Rb (I4/mmm); rev-vdW-DF2; density of states within about 0.2 eV of the Fermi level: 0.891 states/eV per atom; mean Fermi velocity: 7.236 10⁵ m/s; energy relative to the bcc structure: -0.78 meV/atom
hexagonal HfNb2C (P63/mmc, hexagonal); DFT (PBE); density of states within about 0.2 eV of the Fermi level: 1.000 states/eV per atom
trigonal Ag2H (P-3m1, trigonal); rSCAN; density of states within about 0.2 eV of the Fermi level: 0.122 states/eV per atom
B2 PdCu (Pm-3m), -1% uniaxial strain along [110]; DFT-LDA (remark: doubtful); density of states within about 0.2 eV of the Fermi level: 0.705 states/eV per atom
VNb2CN2 (I4/mmm); RPBE; density of states within about 0.2 eV of the Fermi level: 0.533 states/eV per atom
fluorite-type LaH2 (Fm-3m), +0.5% biaxial strain in the (001) plane; DFT-LDA; density of states within about 0.2 eV of the Fermi level: 0.324 states/eV per atom; mean Fermi velocity: 5.001 10⁵ m/s
CsCl-type CoAl; rVV10; density of states within about 0.2 eV of the Fermi level: 0.439 states/eV per atom; mean Fermi velocity: 2.785 10⁵ m/s; Drude plasma energy (mean over directions): 3.947 eV; resistivity times mean free path, ρλ (mean over directions): 17.19 10⁻¹⁶ Ω m²
fluorite-type AuGa2, uniaxially strained by +1.5% along [001]; r2SCAN meta-GGA; density of states within about 0.2 eV of the Fermi level: 0.293 states/eV per atom; mean Fermi velocity: 11.50 10⁵ m/s; Drude plasma energy (mean over directions): 7.723 eV; Drude plasma energy (in the basal plane): 7.616 eV; Drude plasma energy (along c): 7.931 eV; resistivity times mean free path, ρλ (mean over directions): 10.54 10⁻¹⁶ Ω m²